rutile tin dioxide in P4_2/mnm, Pd on the Sn site, charge -1, spin 1/2, about C2h symmetry, nucleus: Sn with 6 O at 2.05 to 2.09 Å, 3.68 Å from the atom with the most spin, mean of 2 alike by DFT-HSE06 (remark: rough, as it's sensitive to the k-mesh; the isotropic part lacks core polarization) → isotropic ¹¹⁹Sn hyperfine coupling constant A_iso -14.5 MHz, A_dip(¹¹⁹Sn) (A∥ = A_iso + 2A_dip) -1.06 MHz